CaMn2Sb2 (P-3m1), (11-20) surface, 6.3 Å film / PBEsol (remark: not the ground state) / surface energy γ 0.65 J/m2
Mg2Pd2In3 (100) (C2/m, no. 12), 13.7 Å thick film / HSE06 (remark: doubtful: it includes the strain energy of another functional's geometry) / surface energy γ 0.94 J/m2
BaPd2GaSb (100) (P4/nmm, no. 129), 6.9 Å thick film / HSE06 (remark: doubtful: it includes the strain energy of another functional's geometry) / surface energy γ 0.76 J/m2
RbLi2YCl6 (R-3), (11-20) surface, 6.5 Å film / HSE06 / surface energy γ 0.19 J/m2
Rb2Se5 (C2/m), (010) surface, 21.2 Å film / PBEsol / surface energy γ 0.26 J/m2
Cs4Cl3Br (I4/mmm), (100) surface, 7.0 Å film / PBEsol / surface energy γ 0.09 J/m2
strontium zincate (SrZnO2) (P3121, no. 152), (10-10)-oriented surface, 16.3 Å thick film / LDA / surface energy γ 1.36 J/m2
Y2SiSe (11-20) (R-3m, no. 166), 12.1 Å thick film / r²SCAN / surface energy γ 1.33 J/m2
Rb2MnHgCl6 (11-20) (R-3, no. 148), 10.9 Å thick film / r2SCAN+rVV10 (remark: not the ground state; doubtful: it includes the strain energy of another functional's geometry) / surface energy γ 0.27 J/m2
Au2GeBi2 (010) (P-1, no. 2), 12.0 Å thick film / vdW-DF3-opt1 (remark: doubtful: it includes the strain energy of another functional's geometry) / surface energy γ 0.70 J/m2
Li2CaBr4 (010) (C2/m, no. 12), 8.5 Å thick film / r²SCAN / surface energy γ 0.29 J/m2
Sc4FeZn3 (110) (P4/mmm, no. 123), 4.5 Å thick film / MACE-MPA-0 (machine-learned potential) / surface energy γ 1.19 J/m2